Computed values

compound; symmetry; system; method; result
tetragonal GeSiS₄; I-4; cobalt at the germanium position; the study of a defect (r2SCAN, against HSE06's band edges); defect's formation energy in mid-gap, under the growth that favours it 1.43 eV
monoclinic divanadium pentoxide; C2/m; titanium at the vanadium position; the study of a defect (r2SCAN+rVV10, against HSE06's band edges); defect's formation energy in mid-gap, under the growth that favours it 1.76 eV
monoclinic KSi₂P₃; C2/c; cobalt at the silicon position; the study of a defect (r2SCAN, against HSE06's band edges); defect's formation energy in mid-gap, under the growth that favours it 2.28 eV
alpha-zirconium tungstate; -; aluminum at the zirconium position; the study of a defect (r2SCAN, against HSE06's band edges, with one trapped carrier's self-interaction removed); defect's formation energy in mid-gap, under the growth that favours it 0.74 eV
tetragonal Ca₄Bi₂O; I4/mmm; sodium at the calcium position; the study of a defect (r2SCAN+rVV10, against HSE06's band edges); "defect's formation energy in mid-gap, under the growth that favours it -0.14 eV; defect's formation energy in mid-gap on its cheapest site, under the growth that favours it -0.14 eV"
Ca2Ge7O16; P-4b2; Fe on Ge's site; the study of a defect (r2SCAN, against HSE06's band edges); defect's formation energy in mid-gap, under the growth that favours it 1.13 eV
tetragonal YOF; P4/nmm; Zn on Y's site; the study of a defect (r2SCAN, against HSE06's band edges, with one trapped carrier's self-interaction removed); defect's formation energy in mid-gap, under the growth that favours it 0.49 eV
rhombohedral Ag₂Zn(CO₃)₂; R-3; arsenic at the oxygen position; the study of a defect (r2SCAN, against HSE06's band edges); defect's formation energy in mid-gap, under the growth that favours it 5.33 eV